crystal	case	functional	remark	computed ΔE_g on doping (host-like band edges) [eV]
monoclinic β polymorph of Ga2O3 (C2/m) with Ga-site Y doping (site fraction 4.17%, dopant density 1.6×10²¹/cm³)	r2SCAN cell dimensions of the dopant-free crystal, periodic neutral dopants on 6-coordinate sites with O ligands, local point group m, spin-orbit effects excluded	TASK on r2SCAN geometries	the same calculation in HSE06 missed its lab check	0.165
P-substituted 3C-SiC (F-43m) at a doping level of 1.8×10²¹ atoms/cm³ (3.7% of C lattice positions)	neutral dopants in a periodic supercell, undoped r2SCAN lattice parameters, without SOC	LAK on r2SCAN geometries	the same calculation in HSE06 missed its lab check	-0.200
Si3Ge (P-4m2) with In on 2.08% of the Si sites (7.5×10²⁰ cm⁻³)	ordered alloy, periodic array of neutral dopants, site beside 2 Si and 2 Ge, at the undoped r2SCAN lattice, site symmetry mm2, no spin-orbit coupling	DFT-r2SCAN	the same calculation in HSE06 missed its lab check; another form is close in energy, and other methods may prefer it	-0.107
monoclinic β polymorph of Ga2O3 (C2/m) with Ga-site Sn doping (site fraction 4.17%, dopant density 1.6×10²¹/cm³)	r2SCAN cell dimensions of the dopant-free crystal, periodic neutral dopants on 6-coordinate sites with O ligands, local point group m, spin-orbit effects excluded	HSE06 on r2SCAN geometries	this method missed its lab check	-0.248
P42/mnm phase of SnO2 containing 1.7×10²¹ molybdenum atoms per cm³ in place of 6.25% of its tin atoms	neutral dopants in a periodic supercell, undoped r2SCAN lattice parameters, without SOC	TASK on r2SCAN geometries	the same calculation in HSE06 missed its lab check; other states lie between the host-like edges	0.217
InP (F-43m) with Bi on 3.12% of the P sites (6.1×10²⁰ cm⁻³)	periodic array of neutral dopants, at the undoped r2SCAN+rVV10 lattice, no spin-orbit coupling	TASK on r2SCAN geometries	the same calculation in HSE06 missed its lab check	-0.130
monoclinic β polymorph of Ga2O3 (C2/m) with Ga-site Ge doping (site fraction 4.17%, dopant density 1.6×10²¹/cm³)	r2SCAN cell dimensions of the dopant-free crystal, periodic neutral dopants on 4-coordinate sites with O ligands, local point group m, spin-orbit effects excluded	TASK on r2SCAN geometries	the same calculation in HSE06 missed its lab check; another form is close in energy, and other methods may prefer it	-0.167
GaAs (space group F-43m) doped with 8.1×10²⁰ cm⁻³ Ge occupying 3.7% of the As sublattice	neutral dopants in a periodic supercell, undoped r2SCAN lattice parameters, without SOC	DFT-r2SCAN	the same calculation in HSE06 missed its lab check	-0.082
Ia-3 phase of In2O3 with antimony incorporated at 3.12% of its indium sites (9.5×10²⁰ dopants per cm³)	periodic neutral impurity centers of point group -3, first coordination shell of 6 O, pristine r2SCAN lattice vectors, non-SOC calculation	TASK on r2SCAN geometries	the same calculation in HSE06 missed its lab check; another form is close in energy, and other methods may prefer it; its carriers just fill a band of the ordered array, and might be free in a random alloy	-0.240
SnO2 (P42/mnm) with Ti on 3.12% of the Sn sites (8.6×10²⁰ cm⁻³)	periodic array of neutral dopants, at the undoped r2SCAN lattice, no spin-orbit coupling	LAK on r2SCAN geometries	the same calculation in HSE06 missed its lab check	0.071
Si (Fd-3m) with C on 1.85% of the Si sites (9.2×10²⁰ cm⁻³)	periodic array of neutral dopants, at the undoped r2SCAN lattice, no spin-orbit coupling	LAK on r2SCAN geometries	the same calculation in HSE06 missed its lab check; other states lie between the host-like edges	-0.021
N-doped 3C-SiC (F-43m, 4.5×10²⁰ cm⁻³, 0.926% of Si sites substituted)	ordered neutral dopants, r2SCAN lattice parameters of the pristine host, site symmetry 3m, spin-orbit coupling neglected	DFT-r2SCAN	not checked against measurements; other states lie between the host-like edges	0.037
P-substituted 2H-WS2 (P63/mmc, 2.08% of S replaced, N_P = 7.7×10²⁰ cm⁻³)	layered bulk, neutral dopants in a periodic supercell, undoped r2SCAN+rVV10 lattice parameters, without SOC	TASK on r2SCAN+rVV10 geometries	the same calculation in HSE06 missed its lab check	-0.090
Cl-substituted 2H-WS2 (P63/mmc, 2.08% of S replaced, N_Cl = 7.7×10²⁰ cm⁻³)	layered bulk, neutral dopants in a periodic supercell, undoped r2SCAN+rVV10 lattice parameters, without SOC	LAK on r2SCAN+rVV10 geometries	the same calculation in HSE06 missed its lab check; its carriers are neither clearly free nor bound	-0.042
Si3Ge (P-4m2) with B on 1.56% of the Ge sites (1.9×10²⁰ cm⁻³)	ordered alloy, periodic array of neutral dopants, at the undoped r2SCAN lattice, no spin-orbit coupling	LAK on r2SCAN geometries	the same calculation in HSE06 missed its lab check	-0.001
aluminum-doped Si3Ge (P-4m2) containing 2.5×10²⁰ cm⁻³ of substitutional Al_Ge (2.08% of that sublattice)	long-range-ordered alloy, regularly spaced neutral dopants, constrained to the pristine r2SCAN cell, no SO coupling	LAK on r2SCAN geometries	the same calculation in HSE06 missed its lab check	-0.033
SiGe (space group F-43m) doped with 8.7×10²⁰ cm⁻³ Sn occupying 3.7% of the Si sublattice	long-range-ordered alloy, regularly spaced neutral dopants, constrained to the pristine r2SCAN cell, no SO coupling	TASK on r2SCAN geometries	the same calculation in HSE06 missed its lab check	-0.053
InAs (space group F-43m) doped with 2.8×10²⁰ cm⁻³ Mg occupying 1.56% of the In sublattice	regular array of uncharged dopant atoms, r2SCAN+rVV10-optimized cell of the undoped host, spin-orbit effects omitted	LAK on r2SCAN geometries	the same calculation in HSE06 missed its lab check	0.027
ZnO (space group P63mc) doped with 2.6×10²¹ cm⁻³ Sc (6.25% of the Zn sublattice)	neutral dopants in a periodic supercell, undoped r2SCAN lattice parameters, without SOC	DFT-r2SCAN	the same calculation in HSE06 missed its lab check	0.037
InP (F-43m) with Cd on 3.12% of the In sites (6.1×10²⁰ cm⁻³)	periodic array of neutral dopants, at the undoped r2SCAN+rVV10 lattice, no spin-orbit coupling	LAK on r2SCAN geometries	the same calculation in HSE06 missed its lab check	-0.026
ZnO (space group P63mc) doped with 1.2×10²¹ cm⁻³ Y (2.78% of the Zn sublattice)	neutral dopants in a periodic supercell, undoped r2SCAN lattice parameters, without SOC	TASK on r2SCAN geometries	the same calculation in HSE06 missed its lab check	-0.004
In2O3 (Ia-3) with La on 6.25% of the In sites (1.9×10²¹ cm⁻³)	periodic array of neutral dopants, site beside 6 O, at the undoped r2SCAN lattice, site symmetry 2, no spin-orbit coupling	DFT-r2SCAN	the same calculation in HSE06 missed its lab check; another form is close in energy, and other methods may prefer it; other states lie between the host-like edges	0.293
heavily bismuth-doped silicon (Fd-3m, 3.12% of sites substituted, 1.5×10²¹ cm⁻³)	neutral dopants in a periodic supercell, undoped r2SCAN lattice parameters, without SOC	DFT-r2SCAN	the same calculation in HSE06 missed its lab check	-0.113
InGaZnO4 (R3m) with Nb on 25% of the In sites (3.1×10²¹ cm⁻³)	crystal with Ga and Zn in separate layers, periodic array of neutral dopants, at the undoped r2SCAN lattice, site symmetry 3m, no spin-orbit coupling	DFT-r2SCAN	the same calculation in HSE06 missed its lab check; another form is close in energy, and other methods may prefer it; dopant states pin the Fermi level, so the carrier count is an estimate	0.157